With r2SCAN+rVV10, we obtain for a surface O atom (bonded to 2 Al, and to Si of the adsorbate; 0.4 Å above the adsorbate-free surface's top heavy atom) beside reacted SiMe3F (split into C2H6FSi (on Al and O) and CH3 (on Al)) on bare α-Al2O3(0001) (coverage 0.73 per nm²) (remark: other products may be lower) an O-Al bond length (min) of 1.93 Å, a maximum O–Al bond length of 2.03 Å and a substrate–adsorbate bond distance d(O–Si) of 1.66 Å.